First-principles data

Task: estimate the r²SCAN result for the (311) surface of Ti6Fe7Al16 (Fm-3m).
Answer: surface energy 2.02 J/m²

Task: estimate the HSE06 result for monoclinic Sr2ScSbO6.
Answer: computed least direct gap 5.71 eV

As measured, TiRh (phase not stated) has a density of 8.31 g/cm³.
Task: estimate the r²SCAN+rVV10 result for L10 TiRh.
Answer: density 8.57 g/cm³, energy above competing phases 20 meV/atom, cohesive energy 6.13 eV/atom and states at Fermi level 1.11 per eV per atom

Q: What does r²SCAN+rVV10 give for Ba2AlH7 (C2/c, no. 15)?
A: The energy of formation is -0.55 eV per atom.

Q: What does r²SCAN give for CeNiSb (F-43m, no. 216)?
A: The relative energy of the ZrBeSi-type form is 10 meV per atom.

Q: What does the RPA on formation and cohesion (on r²SCAN's orbitals) give for Mg2ZnP2 (P3m1)?
A: The formation energy by the RPA is -0.67 eV per atom and the cohesive energy by the RPA is 2.77 eV per atom.

Task: estimate the r²SCAN+rVV10 result for Hg5TeS4 (P3m1).
Answer: volume 27.3 Å³ per atom

Q: What does r²SCAN give for a (11-23)-oriented surface of Y4Mg3Tl (R-3m, no. 166)?
A: The work function is 3.33 eV.

Task: estimate the r²SCAN result for Mg3Al2Se6 (R3, no. 146).
Answer: net moment 0.00 μB per atom

Q: What does r²SCAN give for Mn13Si3 (P4mm, no. 99) (remark: the magnetic order is undecided)?
A: The net moment is 0.00 μB per atom.

Task: estimate the r²SCAN+rVV10 result for TlCu(CO3)(OH) (P63/m).
Answer: density 5.64 g/cm³, energy above competing phases 14 meV/atom and cohesive energy 4.63 eV/atom

Q: What does r²SCANh give for LiSb3O4Cl2 (Amm2)?
A: The computed band gap is 2.96 eV.

Q: What does r²SCAN+U give for V7O13 (P1, no. 1)?
A: The density is 4.65 g/cm³ and the energy above competing phases is 3 meV/atom.

Task: estimate the r²SCAN result for CaZnF4 (Cmc21).
Answer: density 3.92 g/cm³, energy above competing phases 64 meV/atom and cohesive energy 4.53 eV/atom

Q: What does r²SCAN give for a (331)-oriented surface of MgCu2-type CaAl2?
A: The work function is 3.21 eV.

Q: What does HSE06 give for Ag3PS4 (I-42m)?
A: The energy of formation is -0.27 eV per atom.